compound	symmetry	functional	average DOS within approximately ±0.4 eV of the Fermi level [states/eV per atom]
CaLaMg₆	P6̄m2, hexagonal	HSE06	0.605